{"formula": "rocksalt SrTe", "sg": "Fm-3m", "case": "at p = 1 GPa", "xc": "DFT (PBEsol)", "electron band mass [m_e]": 0.32}
{"formula": "cristobalite-type BPO4", "sg": "I-4", "xc": "r2SCAN meta-GGA", "electron band mass [m_e]": 0.56}
{"formula": "rhombohedral ZnSiN2", "sg": "R3m", "xc": "DFT (PBEsol)", "electron band mass [m_e]": 0.23}
{"formula": "trigonal SnPbMgSe3", "sg": "P3m1", "xc": "LAK", "remark": "doubtful", "electron band mass [m_e]": 0.30}
{"formula": "half-Heusler CoTiSb", "case": "(001) in-plane biaxial strain of -1.2%", "xc": "DFT (PBEsol)", "remark": "doubtful", "electron band mass [m_e]": 2.05}
{"formula": "w-BN", "sg": "P63mc", "xc": "r2SCAN meta-GGA", "electron band mass [m_e]": 0.40}
{"formula": "trigonal Zn2CaP2", "sg": "P-3m1", "case": "-3% uniaxial deformation along [0001], cell otherwise fixed", "xc": "BLYP", "electron band mass [m_e]": 0.21}
{"formula": "cubic GaP", "case": "at p = 2 GPa", "xc": "DFT-LDA", "electron band mass [m_e]": 0.31, "observed": "GaP (F-43m) at ambient pressure: electron mass = 0.35 m_e (298 K)"}
{"formula": "CdAs2O6", "sg": "P-31m", "xc": "DFT (PBEsol)", "electron band mass [m_e]": 0.25}
{"formula": "matlockite-type BaFBr", "sg": "P4/nmm", "xc": "r2SCAN meta-GGA", "electron band mass [m_e]": 0.52}
{"formula": "cubic BaCl2", "case": "at p = 2 GPa", "xc": "DFT (PBEsol)", "electron band mass [m_e]": 0.85}
{"formula": "antifluorite Li2Se", "case": "-1.6% [001] uniaxial strain", "xc": "r2SCAN meta-GGA", "electron band mass [m_e]": 0.38}
{"formula": "cubic Pb3CdF8", "sg": "Pm-3m", "xc": "DFT (PBE)", "electron band mass [m_e]": 1.63}
{"formula": "wurtzite AlN", "sg": "P63mc", "xc": "WC", "electron band mass [m_e]": 0.30}
{"formula": "tetragonal In2ScYN4", "sg": "P4mm", "xc": "mBJ", "electron band mass [m_e]": 0.45}
{"formula": "InAl2BN4", "sg": "P-42m", "xc": "LDA+SOC", "electron band mass [m_e]": 0.29}
{"formula": "marcasite-type OsP2", "sg": "Pnnm", "xc": "r2SCAN meta-GGA", "electron band mass [m_e]": 0.80}
{"formula": "B3 AlAs", "case": "+1% [001] uniaxial strain", "xc": "DFT-LDA", "electron band mass [m_e]": 0.32, "observed": "unstrained AlAs (F-43m): electron mass = 0.34 m_e (300 K, density-of-states, per valley)"}
{"formula": "β-SiC", "xc": "PBEsol+D3(BJ)", "electron band mass [m_e]": 0.28, "observed": "electron mass = 0.31 m_e (zincblende)"}
{"formula": "tetragonal TiSi2C3", "sg": "I-4m2", "case": "(001) in-plane biaxial strain of +2%", "xc": "GLLB-SC", "remark": "doubtful", "electron band mass [m_e]": 0.34}
{"formula": "antifluorite Li2S", "sg": "Fm-3m", "xc": "DFT (PBEsol)", "electron band mass [m_e]": 0.39}
{"formula": "trigonal InGaBP3", "sg": "P3m1", "xc": "DFT (PBEsol)", "remark": "doubtful: the gap is so narrow that the bands may be inverted", "electron band mass [m_e]": 0.14}
{"formula": "wurtzite ZnO", "sg": "P63mc", "case": "at p = 6 GPa", "xc": "DFT (PBEsol)", "electron band mass [m_e]": 0.15, "observed": "ZnO (hexagonal, P63mc) at ambient pressure: electron mass = 0.27 m_e (300 K)"}
{"formula": "TiCoAs", "sg": "F-43m", "case": "on the lattice of TiCoSb", "xc": "r2SCAN meta-GGA", "electron band mass [m_e]": 2.92}
{"formula": "rhombohedral ordered Sc0.5In0.5N", "sg": "R-3m", "xc": "DFT (PBEsol)", "electron band mass [m_e]": 0.71}
{"formula": "InAlN2", "sg": "R3m", "xc": "optB86b-vdW", "electron band mass [m_e]": 0.14}
{"formula": "rocksalt CaS", "xc": "r2SCAN meta-GGA", "electron band mass [m_e]": 0.43}
{"formula": "hexagonal Li3P", "sg": "P63/mmc", "xc": "PBE+D3", "electron band mass [m_e]": 0.30}
{"formula": "hexagonal diamond Si", "sg": "P63/mmc", "xc": "SCC-DFTB (tight binding)", "electron band mass [m_e]": 0.10, "observed": "Si (phase not stated): electron mass = 0.19 m_e (lowest value of the anisotropic mass)"}
{"formula": "cubic BAs", "case": "(111) in-plane biaxial strain of +0.8%", "xc": "DFT (PBE)", "electron band mass [m_e]": 0.30}
{"formula": "Al3BN4", "sg": "Cm", "xc": "DFT (PBE)", "electron band mass [m_e]": 0.43}
{"formula": "rhombohedral Al4C3", "sg": "R-3m", "xc": "DFT (PBEsol)", "electron band mass [m_e]": 0.34}